Q: What does r²SCAN give for ZnH$_{4}$C$_{4}$O$_{4}$ [C2/c, monoclinic]?
A: The average phonon frequency of the Zn atoms is 181 cm-1, the average phonon frequency of the H atoms is 1665 cm-1, the average phonon frequency of the C atoms is 904 cm-1 and the average phonon frequency of the O atoms is 510 cm-1.

Task: estimate the r²SCAN+U result for CeB4O6(OH)2Cl [Cc].
Answer: average phonon frequency of the Ce atoms 126 cm-1, average phonon frequency of the H atoms 1673 cm-1, average phonon frequency of the B atoms 894 cm-1, average phonon frequency of the O atoms 567 cm-1 and average phonon frequency of the Cl atoms 167 cm-1

Task: estimate the r²SCAN+rVV10 result for cristobalite-like GeSe$_{2}$ [I$\bar{4}$2d, tetragonal].
Answer: average phonon frequency of the Ge atoms 201 cm-1 and average phonon frequency of the Se atoms 140 cm-1

Q: What does r²SCAN+rVV10 give for Ag3VTe4 [P-43m]?
A: The average phonon frequency of the Ag atoms is 100 cm-1, the average phonon frequency of the V atoms is 234 cm-1 and the average phonon frequency of the Te atoms is 113 cm-1.

Q: What does r²SCAN+U give for CoMgSiO$_{4}$ olivine?
A: The average phonon frequency of the Mg atoms is 331 cm-1, the average phonon frequency of the Co atoms is 202 cm-1, the average phonon frequency of the Si atoms is 586 cm-1 and the average phonon frequency of the O atoms is 497 cm-1.

Task: estimate the r²SCAN+rVV10 result for SiS2 [P21/c].
Answer: average phonon frequency of the Si atoms 393 cm-1 and average phonon frequency of the S atoms 265 cm-1

Q: What does r²SCAN give for TiSe [Pnma]?
A: The average phonon frequency is 193 cm-1, the T$_{D}$ derived from the average phonon frequency is 371 K, the largest phonon DOS gap is 0 cm-1, the energy of zero-point lattice vibrations is 36.0 meV per atom and the heat capacity per unit mass at constant volume and 298 K is 0.364 kJ/(kg K).

Q: What does r²SCAN give for Zn$_{2}$MgTeO$_{6}$ [C2/c, monoclinic]?
A: The average phonon frequency of the Mg atoms is 332 cm-1, the average phonon frequency of the Zn atoms is 190 cm-1, the average phonon frequency of the Te atoms is 261 cm-1 and the average phonon frequency of the O atoms is 474 cm-1.

Q: What does r²SCAN give for AlMnGe [Pnma, orthorhombic]?
A: The average phonon frequency of the Mn atoms is 181 cm-1, the average phonon frequency of the Al atoms is 250 cm-1 and the average phonon frequency of the Ge atoms is 149 cm-1.

Q: What does r²SCAN give for Cs$_{2}$B$_{6}$H$_{6}$ [Fm$\bar{3}$m, cubic]?
A: The average phonon frequency of the Cs atoms is 54 cm-1, the average phonon frequency of the B atoms is 667 cm-1 and the average phonon frequency of the H atoms is 1287 cm-1.

Task: estimate the r²SCAN result for BaAlGeF [P4/nmm].
Answer: average phonon frequency of the Ba atoms 97 cm-1, average phonon frequency of the Al atoms 243 cm-1, average phonon frequency of the Ge atoms 146 cm-1 and average phonon frequency of the F atoms 228 cm-1

Task: estimate the r²SCAN+U result for MnSnB$_{2}$O$_{6}$ [R$\bar{3}$, rhombohedral].
Answer: average phonon frequency of the Mn atoms 184 cm-1, average phonon frequency of the Sn atoms 208 cm-1, average phonon frequency of the B atoms 901 cm-1 and average phonon frequency of the O atoms 521 cm-1

Task: estimate the r²SCAN result for monoclinic double perovskite NbHoSr$_{2}$O$_{6}$.
Answer: average phonon frequency of the Sr atoms 129 cm-1, average phonon frequency of the Ho atoms 147 cm-1, average phonon frequency of the Nb atoms 252 cm-1 and average phonon frequency of the O atoms 385 cm-1

Task: estimate the r²SCAN result for AlNiNd$_{3}$S$_{7}$ [P6$_{3}$, hexagonal].
Answer: average phonon frequency of the Nd atoms 107 cm-1, average phonon frequency of the Ni atoms 145 cm-1, average phonon frequency of the Al atoms 341 cm-1 and average phonon frequency of the S atoms 238 cm-1

Q: What does r²SCAN+rVV10 give for Ag$_{3}$SbSe$_{4}$ [Pmn2$_{1}$, orthorhombic]?
A: The average phonon frequency of the Ag atoms is 72 cm-1, the average phonon frequency of the Sb atoms is 148 cm-1 and the average phonon frequency of the Se atoms is 135 cm-1.

Task: estimate the r²SCAN+rVV10 result for TiSe3 [P21/m].
Answer: average phonon frequency 167 cm-1, T$_{D}$ derived from the average phonon frequency 320 K, largest phonon DOS gap 34 cm-1, energy of zero-point lattice vibrations 31.0 meV per atom and heat capacity per unit mass at constant volume and 298 K 0.328 kJ/(kg K)

Task: estimate the r²SCAN result for half-Heusler RuNbSb.
Answer: average phonon frequency of the Nb atoms 189 cm-1, average phonon frequency of the Ru atoms 196 cm-1 and average phonon frequency of the Sb atoms 161 cm-1

Task: estimate the r²SCAN result for Zn$_{6}$Sr$_{4}$F$_{19}$ [I23, cubic].
Answer: average phonon frequency of the Sr atoms 121 cm-1, average phonon frequency of the Zn atoms 174 cm-1 and average phonon frequency of the F atoms 245 cm-1

Task: estimate the r²SCAN result for SnSr$_{2}$O$_{4}$ [P4$_{2}$/ncm, tetragonal].
Answer: average phonon frequency of the Sr atoms 137 cm-1, average phonon frequency of the Sn atoms 226 cm-1 and average phonon frequency of the O atoms 376 cm-1

Q: What does r²SCAN+rVV10 give for InBiSe$_{3}$ [R3m, rhombohedral]?
A: The average phonon frequency of the Bi atoms is 77 cm-1, the average phonon frequency of the In atoms is 103 cm-1 and the average phonon frequency of the Se atoms is 128 cm-1.

Task: estimate the r²SCAN result for NaNpO2(CO3) [Pmn21].
Answer: average phonon frequency of the Na atoms 158 cm-1, average phonon frequency of the Np atoms 135 cm-1, average phonon frequency of the C atoms 1012 cm-1 and average phonon frequency of the O atoms 465 cm-1

Q: What does r²SCAN give for ZnScGaO4 [Imma]?
A: The average phonon frequency of the Zn atoms is 178 cm-1, the average phonon frequency of the Sc atoms is 297 cm-1, the average phonon frequency of the Ga atoms is 222 cm-1 and the average phonon frequency of the O atoms is 451 cm-1.

Task: estimate the r²SCAN result for double perovskite CaBa$_{2}$TeO$_{6}$.
Answer: average phonon frequency of the Ba atoms 96 cm-1, average phonon frequency of the Ca atoms 263 cm-1, average phonon frequency of the Te atoms 264 cm-1 and average phonon frequency of the O atoms 397 cm-1

Task: estimate the r²SCAN result for CaCu5-type LaCu5 [P6/mmm].
Answer: average phonon frequency of the La atoms 97 cm-1 and average phonon frequency of the Cu atoms 146 cm-1

Q: What does r²SCAN give for Fe$_{6}$HfGe$_{6}$ [P6/mmm, hexagonal]?
A: The average phonon frequency is 189 cm-1, the T$_{D}$ derived from the average phonon frequency is 362 K, the largest phonon DOS gap is 0 cm-1, the energy of zero-point lattice vibrations is 35.1 meV per atom and the heat capacity per unit mass at constant volume and 298 K is 0.317 kJ/(kg K).

Q: What does r²SCAN+U give for Nb$_{2}$CoBaO$_{8}$ [P$\bar{1}$, triclinic]?
A: The average phonon frequency of the Ba atoms is 79 cm-1, the average phonon frequency of the Co atoms is 349 cm-1, the average phonon frequency of the Nb atoms is 256 cm-1 and the average phonon frequency of the O atoms is 437 cm-1.

Task: estimate the r²SCAN+rVV10 result for Cd$_{2}$SrCs$_{2}$Te$_{4}$ [C2/m, monoclinic].
Answer: average phonon frequency of the Cs atoms 53 cm-1, average phonon frequency of the Sr atoms 106 cm-1, average phonon frequency of the Cd atoms 91 cm-1 and average phonon frequency of the Te atoms 89 cm-1

Q: What does r²SCAN+rVV10 give for Sb$_{3}$AsS$_{6}$ [P2$_{1}$/m, monoclinic]?
A: The average phonon frequency of the Sb atoms is 104 cm-1, the average phonon frequency of the As atoms is 132 cm-1 and the average phonon frequency of the S atoms is 207 cm-1.

Q: What does r²SCAN give for Sc$_{4}$O [Cmce, orthorhombic]?
A: The average phonon frequency of the Sc atoms is 191 cm-1 and the average phonon frequency of the O atoms is 332 cm-1.

Task: estimate the r²SCAN result for W3Mn3C [Fd-3m].
Answer: average phonon frequency of the W atoms 134 cm-1, average phonon frequency of the Mn atoms 232 cm-1 and average phonon frequency of the C atoms 650 cm-1

Task: estimate the r²SCAN result for Pb$_{2}$C$_{2}$O$_{4}$Cl$_{2}$ [C2/m, monoclinic].
Answer: average phonon frequency of the Pb atoms 63 cm-1, average phonon frequency of the C atoms 956 cm-1, average phonon frequency of the O atoms 499 cm-1 and average phonon frequency of the Cl atoms 128 cm-1

Q: What does r²SCAN give for K$_{4}$P$_{2}$O$_{6}$·4H$_{2}$O [Cc, monoclinic]?
A: The average phonon frequency of the K atoms is 119 cm-1, the average phonon frequency of the H atoms is 1701 cm-1, the average phonon frequency of the P atoms is 590 cm-1 and the average phonon frequency of the O atoms is 410 cm-1.